Calculated properties

crystal, symmetry, case, theory, unit-cell parameter a [Å], unit cell dimension c [Å], D_calc [g/cc], average nearest-neighbor distance [Å], minimum first-shell coordination distance d_min of Pb [Å], maximum first-shell bond length around lead [Å]
PbGe₂C, "P3m1, #156", -1% biaxial strain in the (0001) plane, rev-vdW-DF2, 3.210, 8.913, 7.609, 2.207, 2.888, 3.210